1. cubic Mn₃Ni (Pm-3m, no. 221): PET-OMat-S (machine-learned potential) incompressibility 160 GPa
2. tetragonal TaVPd₂Si₄ (P4/mmm, no. 123): PET-MAD-S 1.6 (machine-learned potential) incompressibility 168 GPa